Computed values

Q: What does DFT (PBEsol) give for the (010) surface of MgPb2SnSe4 in C2/m (8.3 Å film)?
A: The calculated minimum vertical band gap is 0.987 eV.

Q: What does WC give for tetragonal Pb3Sn2S3Se2(110) in No. 107 (11.8 Å film)?
A: The calculated minimum vertical band gap is 1.184 eV.

Q: What does DFT (PBEsol) give for rhombohedral rubidium hexafluorobismuthate(11-20) in No. 148 (15.7 Å film)?
A: The calculated minimum vertical band gap is 3.076 eV.

Q: What does HSE12 give for monoclinic Na2ZnPH(010) in No. 11 (9.9 Å film)?
A: The calculated minimum vertical band gap is 2.708 eV.

Task: estimate the hybrid DFT (HSE06) result for orthorhombic Rb2CdO2 in No. 60.
Answer: calculated minimum vertical band gap 2.717 eV

Task: estimate the WC result for tetragonal GeSi2(110) in No. 141 (9.6 Å film, hydrogen-capped).
Answer: calculated minimum vertical band gap 1.215 eV

Q: What does HSE06+D3(BJ) give for a sheet of TaMoSe3Te in Cm (1 layer)?
A: The calculated minimum vertical band gap is 0.527 eV.

Q: What does DFT (PBEsol) give for rhombohedral LiLuTe2(11-20) in No. 166 (10.5 Å film)?
A: The calculated minimum vertical band gap is 0.862 eV.